Computed values

According to r2SCAN meta-GGA, NbB2 (P6_3/mmc) (in the WB2 lattice) has a mean distance to the nearest neighbour of 1.921 Å and a mean distance from the Nb site to its 10 nearest neighbours of 2.343 Å.

According to r2SCAN meta-GGA, WCu7 (Fm-3m) has a longitudinal speed of sound in a polycrystal of 4.877 km/s, a transverse speed of sound in a polycrystal of 2.334 km/s and an elastic Debye temperature of 338.7 K.